DFT results

LaTe₂ (C2/m, #12), uniaxial strain ε = +0.75% along [100] by HSE06 -> computed smallest direct gap 1.499 eV